r2SCAN meta-GGA gives an O atom (bonded to 3 In; 2.88 Å from the defect) at interstitial H (charge +1; as a hydroxyl; nearest metals In at 2.5 Å, In at 2.6 Å, In at 2.7 Å, In at 2.8 Å and Zn at 2.9 Å) in amorphous indium zinc oxide with an atomic In:Zn ratio of 5:1 (remark: such values missed their lab check; a learned potential made the glass) a ¹⁷O quadrupole coupling C_Q (eQV_zz/h) of 5.02 MHz and a quadrupolar asymmetry of 0.34.
LAK on r2SCAN geometries predicts that an O atom (bonded to 3 In and 1 Ga; 2.61 Å from the defect) at interstitial H (charge +1; as a hydroxyl; nearest metals In at 2.5 Å, In at 2.6 Å, In at 2.7 Å, In at 2.7 Å and Ga at 3.2 Å) in amorphous indium gallium oxide with an atomic In:Ga ratio of 2:1 (remark: such values missed their lab check; a learned potential made the glass; the sign means little, as η is near 1) has a ¹⁷O quadrupole coupling C_Q (eQV_zz/h) of -1.58 MHz.
r2SCAN meta-GGA gives an O atom (bonded to 2 In and 1 Ga at 1.83 to 2.14 Å) in amorphous In-Ga-Zn oxide (In:Ga:Zn = 2:3:1) (defect-free, quenched sample 5) (remark: such values missed their lab check; a learned potential made the glass) a ¹⁷O quadrupole coupling C_Q (eQV_zz/h) of 4.10 MHz and a quadrupolar asymmetry of 0.88.
r2SCAN meta-GGA predicts that an O atom (bonded to 3 In and 1 Zn; 3.37 Å from the defect) at interstitial H (charge -1; as a hydroxyl; nearest metals In at 2.6 Å, In at 2.7 Å, In at 3.2 Å, In at 3.2 Å and In at 3.4 Å) in amorphous indium zinc oxide with an atomic In:Zn ratio of 1:1 (remark: such values missed their lab check; a learned potential made the glass; it may ionize in a larger cell; metals trap two of the electrons, and in HSE06 such forms are almost never as stable as charge +1) has a ¹⁷O quadrupole coupling C_Q (eQV_zz/h) of -2.60 MHz and a quadrupolar asymmetry of 0.44.